| Formula | Space group | Theory | Highest spin moment of any atom [Bohr magnetons] |
|---|---|---|---|
| RuTiO4 | No. 65 | hybrid DFT (HSE06) | 1.217 |